Within LDA, HfPtSi2 (space group Pmn21) (remark: doubtful: it includes the strain energy of another functional's geometry) is found to have a formation energy of -0.66 eV per atom.
Within PBE, VTiO₄ (space group Cmmm, #65) is found to have a formation energy of -2.65 eV per atom.
Al₃As₂P (space group Cmc2₁, #36) was studied in revPBE, where its formation energy equals -0.54 eV per atom.
TiSi₂O₆ (space group C2, #5) was studied in r2SCAN, where its formation energy equals -3.07 eV per atom.
Within LAK, ZnCdPb₂SnSe₅ (space group Cm, #8) (remark: doubtful: it includes the strain energy of another functional's geometry) is found to have a formation energy of -0.56 eV per atom.
Within SevenNet-l3i5 (machine-learned potential), Ti₂TaGe₂Si₄ (space group P2, #3) is found to have a formation energy of -0.48 eV per atom.
CoIrSi₂ (space group P2₁, #4) was studied in LDA (remark: doubtful: it includes the strain energy of another functional's geometry), where its formation energy equals -0.66 eV per atom.
Within optB88-vdW, Al₈Cu₂RhCo (space group P422, #89) (remark: doubtful: it includes the strain energy of another functional's geometry) is found to have a formation energy of -0.36 eV per atom.
PbSbAsO₆ (space group P312, #149) was studied in SevenNet-l3i5 (machine-learned potential), where its formation energy equals -1.34 eV per atom.
ordered Hf₀.₅Zr₀.₅O₂ (space group P2₁/m, #11) was studied in LAK (remark: doubtful: it includes the strain energy of another functional's geometry), where its formation energy equals -3.84 eV per atom.
Within SevenNet-0+D3(BJ) (machine-learned potential), Zr₂YLaO₇ (space group Imma, #74) is found to have a formation energy of -3.53 eV per atom.
WTaO₄ (space group Cmmm, #65) was studied in PBE, where its formation energy equals -2.26 eV per atom.
Within SevenNet-0 (machine-learned potential), CdPt₂CaSr (space group Imm2, #44) is found to have a formation energy of -0.78 eV per atom.
A two-dimensional structure of ReMoS₄ (space group Pmma, #51) (1L) was studied in r2SCAN (remark: doubtful: it includes the strain energy of another functional's geometry), where its formation energy equals -0.68 eV per atom.
Within PBE, TaSiC₂ (space group R3m, #160) is found to have a formation energy of 0.06 eV per atom.
Within PBEsol, Ti₃TaSi₄ (space group Pmmm, #47) is found to have a formation energy of -0.54 eV per atom.
hexagonal tripotassium antimonide was studied in MS2, where its formation energy equals -0.41 eV per atom. When it is measured, the formation enthalpy is -45 kcal/mol (Na3Bi type, 298 K).
Within PBEsol, ordered In₀.₅Ga₀.₅Se (space group R3m, #160) (remark: doubtful: it includes the strain energy of another functional's geometry) is found to have a formation energy of -0.50 eV per atom.
Within PBE, NbTaO₅ (space group Pmn2₁, #31) (remark: doubtful: it includes the strain energy of another functional's geometry) is found to have a formation energy of -2.77 eV per atom.
Within SevenNet-0 (machine-learned potential), spinel zinc indate is found to have a formation energy of -1.55 eV per atom.
Within SevenNet-l3i5 (machine-learned potential), NbTiO₄ (space group Cmmm, #65) is found to have a formation energy of -2.71 eV per atom.
Within PBEsol, Mg3SSe2 (space group P-3m1) is found to have a formation energy of -1.33 eV per atom.
Within LDA, La5Y3O8H8 (space group P-4m2) (remark: doubtful: it includes the strain energy of another functional's geometry) is found to have a formation energy of -2.48 eV per atom.
ZrHfLa₂O₇ (space group Imma, #74) was studied in revPBE (remark: doubtful: it includes the strain energy of another functional's geometry), where its formation energy equals -3.54 eV per atom.
Within r2SCAN, Co₇Ir₃ (space group P3m1, #156) (remark: doubtful: it includes the strain energy of another functional's geometry) is found to have a formation energy of 0.08 eV per atom.
ordered HfTe₁.₅S₁.₅ (space group Pm, #6) was studied in r2SCAN+rVV10 (remark: doubtful: it includes the strain energy of another functional's geometry), where its formation energy equals -1.00 eV per atom.
Li4SeS3 (space group P3m1) was studied in LDA, where its formation energy equals -1.02 eV per atom.
A two-dimensional structure of ordered InSe₀.₅S₀.₅ (space group P3̄m1, #164) (1L) was studied in PBE+D3(BJ), where its formation energy equals -0.46 eV per atom.
Within r2SCAN, H5As2PO10 (space group P-1) (remark: doubtful: it includes the strain energy of another functional's geometry) is found to have a formation energy of -1.32 eV per atom.
Zn₃S₂Se (space group R3, #146) was studied in SevenNet-0 (machine-learned potential), where its formation energy equals -0.77 eV per atom.
Within PBEsol, La₂Au₆SnSiAl₂ (space group C2/m, #12) (remark: doubtful: it includes the strain energy of another functional's geometry) is found to have a formation energy of -0.55 eV per atom.
Within PET-OMat-S (machine-learned potential), InGa2AsP2 (space group Cc) is found to have a formation energy of -0.32 eV per atom.